Simulation summary

Cd3Hg3S5Se (P1), neutral S interstitial, 36-atom cell, from the pure elements; WC (remark: doubtful: it includes the strain energy of another functional's geometry); formation energy 1.59 eV
YGaSe2 (R-3m, rhombohedral); B3LYP; theoretical widest gap near the Fermi level 1.650 eV; theoretical gap between filled and empty levels 1.650 eV
BaCa2MgSe4 (Cmcm, orthorhombic); hybrid DFT (HSE06); lattice constant a 4.279 Å; lattice constant b 14.43 Å; lattice constant c 14.66 Å
Sr2PtCu3Ge4 (C222, orthorhombic), Bi at the Ge position (BiGe) (site 3 of 3), 1 out of 12; r2SCAN+SOC (remark: doubtful: it includes the strain energy of another functional's geometry); substitution energy 0.32 eV